DFT results

Within r2SCAN+rVV10, a cubic Pb(111)/orthorhombic AlGaN2(010) [wurtzite (10-10)] stack (remark: this method failed a lab check: work of separation) is found to have a work of separation per unit area of 1.18 J m-2.

YBiHf2O8 (space group P1) was studied in DFT (r2SCAN), where its theoretical energy gap equals 2.05 eV.

W on Ga2AsSb(001) was studied in DFT (r2SCAN), where its interfacial energy equals 1.84 J m-2.

Within r2SCAN+rVV10 with HSE06 band edges, a cubic NaF(100)/rhombohedral LaCuO2(11-20) stack, lattice match 2 is found to have a valence band offset (NaF relative to LaCuO2) of -3.92 eV and a conduction band offset (NaF relative to LaCuO2) of 1.10 eV.

Within r2SCAN+rVV10, a cubic GaP(110)/orthorhombic GdAlO3(001) stack is found to have a work of separation per unit area of 1.63 J m-2, a smallest cross-interface atomic separation of 1.97 Å and an interface dipole of 1.25 eV.

Within r2SCAN+rVV10 with HSE06 band edges, a cubic SrS(100)/tetragonal Mg2NF(001) stack, lattice match 2 is found to have a valence band offset (SrS relative to Mg2NF) of -0.557 eV and a conduction band offset (SrS relative to Mg2NF) of -0.814 eV.

the Ca0.5Pb0.5Zr0.75Sn0.25O3/BaZrO3 heterojunction, strained to BaSnO3 (001) was studied in a dielectric-dependent hybrid + spin-orbit coupling, where its valence band offset (Ca0.5Pb0.5Zr0.75Sn0.25O3 relative to BaZrO3) equals 1.21 eV, its theoretical band gap E_g of Ca0.5Pb0.5Zr0.75Sn0.25O3 equals 4.45 eV and its theoretical band gap E_g of BaZrO3 equals 5.26 eV.

Within r2SCAN+rVV10, a cubic Fe(110)/monoclinic La2SiO5(100) stack is found to have a smallest cross-interface atomic separation of 2.01 Å and an interface dipole of 3.05 eV.

Within DFT (r2SCAN), the Mo–InGaP2(110) interface is found to have an interfacial energy of 0.987 J m-2.

Within hybrid DFT (HSE06), TlGa3O6 (space group Pna2_1, #33) is found to have a theoretical energy gap of 2.74 eV.

a tetragonal Sn(110)/hexagonal AlN(0001)B stack, lattice match 3 was studied in r2SCAN+rVV10, where its smallest cross-interface atomic separation equals 2.20 Å.

a cubic SrF2(111)/cubic CaO(100) stack was studied in r2SCAN+rVV10 with HSE06 band edges, where its valence band offset (SrF2 relative to CaO) equals -4.19 eV and its conduction band offset (SrF2 relative to CaO) equals -0.428 eV.

Within r2SCAN+rVV10, a hexagonal Mg(10-10)/tetragonal IrO2(110) stack is found to have a work of separation per unit area of 3.57 J m-2, a smallest cross-interface atomic separation of 1.93 Å and a work function difference (Mg minus IrO2) of -2.39 eV.

Mo(110) on Sc2Si2O7(111) (thortveitite structure) was studied in r2SCAN+rVV10, where its interfacial separation equals 1.52 Å.

Within r2SCAN+rVV10 with HSE06 band edges, the TaS2–single-layer arsenene interface (remark: this method failed a lab check: a barrier's change between two contacts, against spectra) is found to have an electron Schottky barrier of 1.94 eV and a hole Schottky barrier of 0.169 eV.

cubic KCl(100) contacted by tetragonal Nb5Si3(100) was studied in r2SCAN+rVV10 with HSE06 band edges (remark: this method failed a lab check: a barrier's change between two metals on one substrate), where its electron Schottky barrier equals 1.96 eV and its hole Schottky barrier equals 4.64 eV.